{"compound": "α-tin(II) selenide", "space_group": "#62", "method": "HSE06 with spin-orbit coupling", "excess of the least direct gap over the band gap by HSE06 with spin-orbit coupling [eV]": 0.27, "narrowing of HSE06's band gap by spin-orbit coupling [eV]": 0.03}
{"compound": "ErGeIr", "space_group": "#62", "method": "r²SCAN", "remark": "4f moments left out", "magnetic moment [μB/atom]": 0.00}
{"compound": "AlMgSr", "space_group": "#74", "method": "r²SCAN", "resistivity at 300 K of a square wire 8 nm wide in r2SCAN, with any correction for spin-orbit coupling [μΩ cm]": 29.0, "Drude lifetime of the electrons at 300 K in r2SCAN, with any correction for spin-orbit coupling [fs]": 9.3, "phonon-limited resistivity at 77 K by Ziman's formula in r2SCAN, with any correction for spin-orbit coupling [μΩ cm]": 3.76, "plasma energy in r2SCAN, with any correction for spin-orbit coupling [eV]": 4.70, "rise of the phonon-limited resistivity with temperature at 300 K in r2SCAN, with any correction for spin-orbit coupling [% per K]": 0.361, "ratio of the highest to the lowest resistivity by direction in r2SCAN, with any correction for spin-orbit coupling": 1.53}
{"compound": "BaMnO6Te", "space_group": "#163", "method": "r²SCAN", "density [g/cm³]": 5.25, "energy above competing phases [meV/atom]": -66, "cohesive energy [eV/atom]": 4.77}
{"compound": "Hf2Sb3Sc3", "space_group": "#193", "method": "the Boltzmann equation for a metal (on r²SCAN's electron-phonon coupling, with PBEsol's spin-orbit correction)", "mean free path of electrons at 300 K in r2SCAN, with any correction for spin-orbit coupling [nm]": 7.3, "phonon-limited resistivity at 300 K in r2SCAN, with any correction for spin-orbit coupling [μΩ cm]": 31.04, "resistivity at 300 K of a square wire 8 nm wide in r2SCAN, with any correction for spin-orbit coupling [μΩ cm]": 28.0, "Drude lifetime of the electrons at 300 K in r2SCAN, with any correction for spin-orbit coupling [fs]": 15.6, "ratio of the highest to the lowest resistivity by direction": 2.17, "phonon-limited resistivity at 300 K along the best direction [μΩ cm]": 19.87}
{"compound": "Y5BSe4", "space_group": "I4/m", "method": "r²SCAN", "volume [Å³/atom]": 23.3}
{"compound": "lead metagermanate", "space_group": "#148", "system": "temperature: 900, bands: hse06, doping: 21", "method": "Boltzmann transport at a constant relaxation time (r²SCAN's bands fitted to HSE06's, with spin-orbit coupling)", "Seebeck coefficient with 10²¹ electrons per cm³ at 900 K from the bands alone [μV/K]": -145, "conductivity mass with 10²¹ electrons per cm³ at 900 K [mₑ]": 1.16, "complexity factor with 10²¹ electrons per cm³ at 900 K": 2.2, "peak power factor with electrons at 900 K for 10 fs [μW/(cm K²)]": 53.2, "peak power factor with electrons at 900 K for 10 fs along the best axis [μW/(cm K²)]": 68.0, "ratio of the best axis's peak power factor with electrons at 900 K to the worst axis's at that doping": 2.9}
{"compound": "ordered MgGe0.5Si0.5N2", "space_group": "#82", "method": "HSE", "calculated least direct gap [eV]": 4.88}
{"compound": "AlCOSc", "space_group": "#166", "system": "temperature: 300", "method": "r²SCAN", "lattice thermal conductivity along c at 300 K by the Boltzmann equation in r2SCAN [W/(m K)]": 16.80}
{"compound": "Ba2Sr5B4S13", "space_group": "C2/c", "method": "HSE", "calculated band gap [eV]": 3.54}
{"compound": "BeK2Se2", "space_group": "#72", "system": "(010) facet", "method": "r²SCAN", "ionization potential [eV]": 3.52}
{"compound": "CsBrO4", "space_group": "I41/amd", "method": "r²SCAN", "density [g/cm³]": 3.78, "energy above competing phases [meV/atom]": 256, "cohesive energy [eV/atom]": 2.67}
{"compound": "Sc5Pt3", "space_group": "P63/mcm", "method": "r²SCAN", "density [g/cm³]": 8.67, "energy above competing phases [meV/atom]": 29, "cohesive energy [eV/atom]": 5.73, "states at Fermi level [per eV per atom]": 0.91}
{"compound": "Ba3CeSe7", "space_group": "Imm2", "method": "derived from AMSET without the carriers' screening of phonons (r²SCAN's bands fitted to HSE06's, with spin-orbit coupling), and from the phonons' Boltzmann equation (r²SCAN+rVV10)", "peak figure of merit with electrons at 300 K for the calculated lattice": 0.0171}
{"compound": "Au3NaO4", "space_group": "#223", "method": "Meep, on r²SCAN", "wire-grid extinction ratio at 248 nm [dB]": 24.4, "wire-grid transmittance at 248 nm [%]": 44}
{"compound": "Sb2TaTi2", "space_group": "#127", "system": "start: r²SCAN", "method": "G₀W₀@r²SCAN", "lifetime of electrons at 2 eV by G0W0 [fs]": 3.22, "inelastic mean free path of electrons at 2 eV by G0W0 [nm]": 0.7, "lifetime of holes at 2 eV by G0W0 [fs]": 4.8, "inelastic mean free path of holes at 2 eV by G0W0 [nm]": 1.4, "inelastic mean free path of electrons at 5 eV by G0W0 [nm]": 0.4}
{"compound": "N2ScZr", "space_group": "#166", "method": "r²SCAN, from the Fermi surface", "mean plasma frequency [eV]": 6.46}
{"compound": "ordered AgGa0.5Al0.5Te2", "space_group": "#82", "method": "HSE", "calculated band gap [eV]": 1.59}
{"compound": "ordered Mg0.25Zn0.75O", "space_group": "#215", "method": "Boltzmann equation in the hybrid HSE06", "share of the lattice thermal conductivity that is tunnelling between modes at 300 K by the Boltzmann equation in HSE06 [%]": 1.22, "ratio of the best direction's lattice thermal conductivity to the worst's at 300 K by the Boltzmann equation in HSE06": 1.00, "lattice thermal conductivity in its worst direction at 300 K by the Boltzmann equation in HSE06 [W/(m K)]": 37.59, "mean width of the phonons, as a share of their frequency, at 300 K by the Boltzmann equation in HSE06 [%]": 0.97, "mean lattice thermal conductivity in HSE06 at 300 K [W/(m K)]": 37.6}
{"compound": "Mg2CdZnS4", "space_group": "Pmn21", "method": "r²SCAN+rVV10", "density [g/cm³]": 3.31, "energy above competing phases [meV/atom]": 31, "cohesive energy [eV/atom]": 3.62}
{"compound": "AlBiCdTe", "space_group": "#160", "system": "(11-20) facet", "method": "r²SCAN", "ionization potential [eV]": 4.95}
{"compound": "F5KZr", "space_group": "#14", "method": "PBE0", "formation energy [eV/atom]": -3.70}
{"compound": "Mo2Ni3O11Te", "space_group": "#12", "method": "r²SCAN", "lowest optical vibration at Γ [cm⁻¹]": 80}
{"compound": "Ga6La4O15", "space_group": "#46", "method": "Boltzmann equation in r²SCAN", "share of the lattice thermal conductivity that is tunnelling between modes at 300 K by the Boltzmann equation in r2SCAN [%]": 55.43, "mean width of the phonons, as a share of their frequency, at 300 K by the Boltzmann equation in r2SCAN [%]": 4.81}
{"compound": "N3SrW", "space_group": "#1", "method": "r²SCAN", "electronic permittivity by r2SCAN": 7.23}
{"compound": "Al2GeO5", "space_group": "#63", "method": "r²SCAN", "shear modulus [GPa]": 108, "Young's modulus [GPa]": 279}
{"compound": "ilmenite cadmium titanium oxide", "method": "r²SCAN", "magnetic moment [μB/atom]": 0.00}
{"compound": "MoN2Ti", "space_group": "#194", "method": "r²SCAN", "density [g/cm³]": 7.27, "energy above competing phases [meV/atom]": 125, "cohesive energy [eV/atom]": 6.09, "states at Fermi level [per eV per atom]": 0.43}
{"compound": "Li2Au6In", "space_group": "P42/mnm", "method": "r²SCAN", "magnetic moment [μB/atom]": 0.00}
{"compound": "F6NiPt", "space_group": "#148", "method": "r²SCAN", "remark": "without scattering by spins", "lattice thermal conductivity along a at 300 K by the Boltzmann equation in r2SCAN [W/(m K)]": 10.59, "lattice thermal conductivity along b at 300 K by the Boltzmann equation in r2SCAN [W/(m K)]": 10.59, "lattice thermal conductivity along c at 300 K by the Boltzmann equation in r2SCAN [W/(m K)]": 15.48, "mean lattice thermal conductivity with one isotope of each element at 300 K by the Boltzmann equation in r2SCAN [W/(m K)]": 12.27, "lattice thermal conductivity in its best direction at 300 K by the Boltzmann equation in r2SCAN [W/(m K)]": 15.48}
{"compound": "YVB4", "space_group": "Pbam", "system": "(110) surface", "method": "r²SCAN", "surface energy [J/m2]": 2.76}
{"compound": "As3Na4", "space_group": "#63", "method": "r²SCAN+rVV10", "plasma frequency along a [eV]": 3.03, "plasma frequency along b [eV]": 0.48, "plasma frequency along c [eV]": 1.12, "highest plasma frequency of any direction [eV]": 3.03}